Computed values

* orthorhombic HfO$_{2}$ (hafnium dioxide) [Pca2$_{1}$], substitutional W on the Hf site, charge +1, spin 1/2, about C1 symmetry, nucleus: W with 7 O at 1.93 to 2.20 Å, part of the defect and with the most spin: PBEsol on HSE06 geometries (remark: transition-metal guests' couplings missed their lab check; much of the isotropic part may be the PAW potential's error; the PAW potential made test molecules' isotropic parts too large; the electron may be partly the host's own; the orbital term is left out, and may be large; the isotropic part lacks core polarization) isotropic component of the ¹⁸³W hyperfine interaction -113 MHz